Simulation summary

Task: estimate the CCSD(T)//ωB97X-D3(BJ) result for the gas-phase dissociation AcOEt → CH3CH2OCO + CH3 (parent molecule: ethyl acetate) (remark: not checked against measurements).
Answer: bond dissociation energy at 0 K 3.98 eV

Q: What does r2SCAN-D4//ωB97X-D3(BJ) give for gaseous Mg(SH)2 (name: bis(sulfanyl)magnesium) (remark: not checked against measurements)?
A: The vertical ionization energy is 8.98 eV, the adiabatic ionization energy is 9.03 eV, the vertical electron affinity is 0.37 eV, the adiabatic electron affinity is 1.02 eV and the anion vertical detachment energy is 1.68 eV.

Q: What does r2SCAN ΔSCF on HSE06 geometries give for an O atom (bonded to 1 Si at 1.63 Å and 2 Hf at 2.20 to 2.26 Å; 2.9 Å from the defect's centre; 0.4 Å into the amorphous SiO2 from the SiO2/HfO2 interface nearest the channel's lower face) at interstitial O (charge -2; 0.8 Å into the amorphous HfO2 from the SiO2/HfO2 interface nearest the channel's lower face) in a stack of HfO2/SiO2 on Si(110) (remark: atoms' shifts narrowly missed their lab check; one small model of the interface; includes a wider rearrangement of the stack)?
A: The core-level O 1s binding-energy shift (relative to the same atom without the defect) is -0.96 eV.

Task: estimate the transition-state theory on RPBE with r2SCAN+rVV10's prefactor result for the Mo monomer on Ta(110) with a quarter of the first-layer atoms replaced by Pb (remark: not checked against measurements; the adatom is metastable, as it's lower once it enters or rearranges the surface; the added element's arrangement is assumed).
Answer: rate per path of hopping in the easiest direction (25 °C) 3.7e-09 s⁻¹, rate per path of hopping in the easiest direction (100 °C) 6.1e-05 s⁻¹, rate per path of hopping in the easiest direction (250 °C) 3.9 s⁻¹ and rate per path of hopping in the easiest direction (400 °C) 1800 s⁻¹

Task: estimate the RPBE result for a single Cu adatom on bare CoSi2(111), ending in a Si-Co-Si trilayer (remark: the same calculation in r2SCAN+rVV10 missed its lab check on barriers).
Answer: hopping diffusion barrier in the easiest direction 0.908 eV

Q: What does DFT (r2SCAN) give for the Σ13 [-111](431) symmetric tilt boundary in CsCl-type NiAl (remark: not checked against measurements)?
A: The work of separation is 2.76 J/m².

Task: estimate the PBE0-D3(BJ)//ωB97X-D3(BJ) result for an intermediate of the gas-phase oxidative addition Rh(MeCp) + H2 → RhH2(MeCp) (triplet, with both the old and the new bonds) (remark: not checked against measurements).
Answer: enthalpy at 298 K relative to the separated reactants -82.6 kJ/mol

Task: estimate the HSE06-D3(BJ)//r2SCAN+rVV10 result for the reaction BuNH2 → C4H10N* + H* (by N-H scission; BuNH2 = butylamine) on amorphous HfO2 with 6.7 OH per nm² (1.19 nm² cell) (remark: r2SCAN+rVV10 missed its lab check on barriers; a lower path may exist; one patch of a glass that a learned potential made).
Answer: activation barrier (from the adsorbed state) 1.29 eV and transition-state energy (relative to the separated reactants) -0.28 eV

Q: What does LAK ΔSCF on r2SCAN geometries give for an O atom (neighbours Zn at 1.89 Å (which has 4 O), In at 2.18 Å (5 O), In at 2.20 Å (5 O), In at 2.24 Å (6 O); 2.63 Å from the defect) at interstitial H (charge -1; as H on metal; nearest metals In at 1.8 Å, In at 2.3 Å, Ga at 3.2 Å, Zn at 3.5 Å and Ga at 3.5 Å) in InGaZnO4 (amorphous, low density, 5.53 g/cm³) (remark: not checked against measurements; a learned potential made the glass; usually not the lowest form at this charge; without the cell's charged background, about 0.2 eV higher per unit of positive charge)?
A: The core-level O 1s binding-energy shift (relative to its element's mean in the defect-free film) is -0.76 eV.

Q: What does scalar-relativistic PBE0 give for an isolated pair of neutral Pd and Ir atoms (lowest electronic state found, head-on collision, by centre-of-mass energy) (remark: not checked against measurements; lacks spin-orbit coupling, which matters here)?
A: The distance of closest approach (at 1 eV) is 1.889 Å, the distance of closest approach (at 3 eV) is 1.807 Å, the distance of closest approach (at 10 eV) is 1.643 Å, the distance of closest approach (at 30 eV) is 1.442 Å and the distance of closest approach (at 100 eV) is 1.193 Å.

Task: estimate the transition-state theory on r2SCAN+rVV10 result for MoO2Br2 adsorbed on bare Co(0001) (0.84 nm² cell, gas at 10 Pa) (remark: the adsorbed molecule has a nearly broken bond).
Answer: log10 of the equilibrium fractional coverage by the intact molecule, ignoring reactions (250 °C) 0.0

Task: estimate the RPBE//r2SCAN+rVV10 result for an inhibitor layer of CF3COOH (bound by CF3COOH → C2OF3* + O* + ½ H2) on bare Mo(110) (1.54 nm² cell) (remark: r2SCAN+rVV10 missed its lab check on layers' densities and losses; the first product reacted further).
Answer: reaction energy per added molecule (from 3.9 to 4.6 per nm²) 0.92 eV

Q: What does ωB97X-D3(BJ) give for gaseous GeCl2(SMe2)⁺ (doublet, cation of: dichloro(dimethyl sulfide)germanium)?
A: The zero-point energy is 2.216 eV.

Task: estimate the DFT (r2SCAN) result for an In atom (bonded to 6 O; 3.54 Å from the defect) at an O vacancy (charge 0; the missing O was bonded to 3 In and 1 Ga; nearest metals In at 1.7 Å, Ga at 1.7 Å, In at 2.6 Å, In at 2.8 Å and In at 3.5 Å) in amorphous In-Ga-Zn oxide (In:Ga:Zn = 3:1:1) (remark: not checked against measurements; a learned potential made the glass; with the core hole its sign may differ).
Answer: initial-state In 1s binding-energy shift (relative to its element's mean in the defect-free film) -0.01 eV and initial-state In 1s binding-energy shift (relative to the same atom without the defect) -0.07 eV

Task: estimate the PBE0-D3(BJ)//ωB97X-D3(BJ) result for the gas-phase dissociation SiEt(NMe2)3 → Si(NMe2)3 + C2H5 (remark: not checked against measurements).
Answer: bond dissociation energy at 0 K 3.55 eV

Task: estimate the r2SCAN+rVV10 result for the reaction Ta-N + H2O → Ta-OH + H-N of one molecule with one Ta-N bond in amorphous-phase Ta3N5 (at one 1.91 Å bond picked as typical, with the attacked Ta bonded to 4 N, and the leaving N to 3 Ta at angles of 109° and 133° to the bond, in the product) (remark: a learned potential made the glass; other bonds change too; the molecule splits at another bond first; the attacked bond doesn't fully break).
Answer: distance from the attacked Ta to the leaving N 2.01 Å, distance from the attacked Ta to the molecule's O 2.22 Å, distance from the molecule's O to the transferred H 2.66 Å and distance from the leaving N to the transferred H 1.04 Å

Q: What does rev-vdW-DF2 give for hydrogen adatom on CH2CHCHCH2-precovered ruthenium (0001) (2.0 × 10¹⁴ CH2CHCHCH2 per cm²) (1.02 nm² cell) (remark: this method missed its lab check on clean surfaces)?
A: The formation energy (against H2(g)) is -0.56 eV and the change in adsorption energy from the clean surface (positive if weaker) is 0.06 eV.

Q: What does HSE06 on r2SCAN geometries give for a Ga atom (neighbours O at 1.87, 1.88, 1.91, 1.91 and 2.09 Å; nearest metal Ga at 2.86 Å; 4.74 Å from the defect) at an O vacancy holding one H (charge 0; as H on metal; the missing O was bonded to 3 Ga; nearest metals Ga at 1.9 Å, Ga at 1.9 Å, Ga at 2.0 Å, Ga at 3.1 Å and Ga at 3.6 Å) in amorphous In-Ga oxide (In:Ga = 1:5) (remark: not checked against measurements; a learned potential made the glass; this method's Ga and In couplings were 30 to 70% too small in two measured radicals; the isotropic part lacks core polarization; this form is never the stable one in HSE06)?
A: The isotropic ⁶⁹Ga hyperfine coupling is 73.3 MHz, the principal ⁶⁹Ga hyperfine value (smallest in size) is 71.9 MHz, the principal ⁶⁹Ga hyperfine value (middle in size) is 72.6 MHz and the principal ⁶⁹Ga hyperfine value (largest in size) is 75.5 MHz.

Task: estimate the DFT (r2SCAN) result for an In atom (bonded to 5 O; to 6 O without the defect; 3.43 Å from the defect) at an O vacancy holding two H (charge 0; as two H on metals; the missing O was bonded to 4 In; nearest metals In at 1.8 Å, In at 2.4 Å, In at 2.5 Å, In at 3.1 Å and In at 3.7 Å) in In2O3 with an amorphous structure (remark: such values missed their lab check, which had only other elements; a learned potential made the glass).
Answer: quadrupole coupling C_Q of ¹¹⁵In 179 MHz and field-gradient asymmetry η 0.06

Q: What does PBEsol on HSE06 geometries give for Al on Si's site next to a vacancy of N in beta-Si3N4 (space group P63/m) (charge -1, spin 1/2, on the N site with 3 Si at a mean 1.73 Å, about Cs symmetry, nucleus: N with 2 Si at 1.70 Å and 1 Al at 1.89 Å, 2.98 Å from the atom with the most spin)?
A: The isotropic ¹⁴N hyperfine coupling a is 9.89 MHz, the axial ¹⁴N hyperfine coupling b (A∥ = a + 2b) is 1.16 MHz, the quadrupole coupling eQVzz/h of ¹⁴N is -1.88 MHz and the net spin on the atom (in its Voronoi cell) is 0.028 electrons.

Task: estimate the harmonic transition-state theory on r2SCAN+rVV10//rev-vdW-DF2 result for the reaction CHNH* → HCN* + H* on Si-terminated hexagonal MoSi2(10-11) (remark: the same calculation in rev-vdW-DF2 missed its lab check on barriers).
Answer: log10 of the forward rate constant in s⁻¹ (200 °C) 1.3, log10 of the forward rate constant in s⁻¹ (300 °C) 3.4, log10 of the forward rate constant in s⁻¹ (400 °C) 4.9 and log10 of the backward rate constant in s⁻¹ (300 °C, per site at unit coverages) 1.9

Task: estimate the PBEsol (partly with r2SCAN force constants) + T-matrix and Boltzmann transport result for C on Ga's site in zinc-blende GaSb (space group F-43m) (charge +1, no free-carrier scattering, 1e20 defects/cm³) (remark: the same calculation in r2SCAN missed its lab check on dopants that give free carriers; the host's gap nearly or wholly closes in this functional; sensitive to a small gap between the defect's levels).
Answer: mean phonon-defect scattering rate from the mass change alone (0.5 THz) 0.015 ns⁻¹, mean phonon-defect scattering rate from the mass change alone (1 THz) 0.33 ns⁻¹, mean phonon-defect scattering rate from the mass change alone (1.5 THz) 4.9 ns⁻¹, mean phonon-defect scattering rate from the mass change alone (2 THz) 15 ns⁻¹ and mean phonon-defect scattering rate from the mass change alone (3 THz) 2.5 ns⁻¹

Task: estimate the r2SCAN+rVV10 result for the reaction Ru(EtCp)(NC4H4) → C11H12NRu* + H* (by C-H scission; Ru(EtCp)(NC4H4) = (ethylcyclopentadienyl)(pyrrolyl)ruthenium) on bare tungsten(110) (1.13 nm² cell) (remark: not checked against measurements).
Answer: reaction energy (from the separated reactants to the adsorbed products) -4.96 eV

Task: estimate the hybrid DFT (HSE06) result for an O vacancy near the interface of SiO2 on the polar faces of GaN (1.8 Å into the amorphous SiO2 from interface 2, the N face, (000-1), of GaN against SiO2, at a site bonded to 1 Ga + 1 Si) (remark: one site in one model; a metastable level; the defect moves or rebonds away from this site; not converged with the cell's size; this method missed its lab check; includes rebonding).
Answer: vertical level above valence band of GaN (charge +1 to 0) 3.72 eV, relaxation energy after the vertical transition (charge +1 to 0) 2.39 eV, vertical level above valence band of GaN (charge 0 to +1) -0.11 eV, relaxation energy after the vertical transition (charge 0 to +1) 1.44 eV and mass-weighted displacement ΔQ between the charge states (+1/0) 13.5 amu^½ Å

Q: What does r2SCAN on r2SCAN+rVV10 geometries give for one HF molecule in hydrogenated amorphous silicon carbonitride (SiCN:H) with 21% H (modelled as Si46N32C26H28) (remark: not checked against measurements; the glass is a bond-switching model; for the intact gas, which may also react with the glass; may be too low, as a cell with no path isn't counted; in some cells the gas reacts beyond the saddle, or one of the path's saddles is unconfirmed, so the barrier may be too low)?
A: The barrier to permeation (highest point of the easiest path through the glass, relative to the free gas, median over 3 cells) is 0.50 eV and the barrier to diffusion (highest point of the easiest path through the glass, relative to the lowest site, median over 3 cells) is 1.12 eV.

Task: estimate the DFT (PBEsol) result for Mn segregated to the Σ11 (113)[1-10] symmetric tilt GB in face-centred cubic Rh (substituting for Rh, 8.35 solute atoms per nm²).
Answer: magnetic moment of the Mn solute 2.97 μB

Q: What does optB88-vdW//rev-vdW-DF2 give for the reaction CH2C* → CHC* + H* on Si-terminated TiSi(210) (axes b < c < a) (remark: the same calculation in rev-vdW-DF2 missed its lab check)?
A: The activation barrier from the adsorbed reactant is 1.11 eV.

Task: estimate the HSE06 on r2SCAN geometries result for an H atom (neighbours Zn at 1.64 Å (which has 3 O), In at 1.84 Å (5 O); nearest O at 2.56 and 2.62 Å; H at 2.17 Å) at an O vacancy holding two H (charge 0; as two H on metals; the missing O was bonded to 2 In and 2 Zn; nearest metals Zn at 1.9 Å, Zn at 2.3 Å, In at 2.4 Å, In at 2.6 Å and Zn at 2.7 Å) in amorphous In-Zn oxide (In:Zn = 1:3) (remark: such values missed their lab check, which had only other elements; a learned potential made the glass; includes a lasting rearrangement of the glass).
Answer: quadrupole coupling C_Q of ²H 0.079 MHz and field-gradient asymmetry η 0.23

Q: What does RPBE give for manganese at the commensurate interface between Cu(111) and the Ta-terminated (0001) surface of trigonal Ta2N (one solute atom per 0.72 nm², matched at 13:9 surface cells, rotated by 13.9°, Ta2N strained by -1.2% and -1.2%) (remark: the same calculation in r2SCAN missed its lab check; an idealized interface, with no sites tried inside the Ta2N; the conductor would break within itself first)?
A: The Rice-Wang change in the work of separation per solute atom (negative if embrittling) (solute on the Cu fracture surface) is 0.18 eV.

Task: estimate the r2SCAN+rVV10 result for a Si atom (bonded to 3 H and N, and to 3 Cu of the surface; one of 2 alike) of intact adsorbed trisilylamine on clean (111) surface of copper (coverage 1.14 per nm²).
Answer: shortest bond length Si-H 1.49 Å, longest bond length Si-H 1.65 Å, bond length Si-N 1.77 Å, shortest bond length Si-Cu (to the surface) 2.36 Å, longest bond length Si-Cu (to the surface) 2.73 Å and height above the adsorbate-free surface's top heavy atom 2.0 Å

Task: estimate the HSE06 ΔSCF on r2SCAN+rVV10 geometries result for an Al atom (bonded to 3 C, and to O of the surface) of intact adsorbed AlEt3 on (101)-oriented α-cristobalite SiO2 with surface concentrations of 2.4 × 10¹⁴ OSi(CH3)3/cm² and 2.4 × 10¹⁴ OH/cm² (coverage 0.61 per nm²) (remark: not checked against measurements; one of several forms of this termination).
Answer: core-level Al 2p3/2 binding-energy shift (relative to Al bonded to 3 C in gaseous AlEt3) -2.06 eV

Task: estimate the ωB97M-V//ωB97X-D3(BJ) result for formation of the Cl⁺ fragment ion from gaseous InClI2⁺ by neutral loss of InI2 (remark: not checked against measurements).
Answer: dissociation energy at 0 K 7.09 eV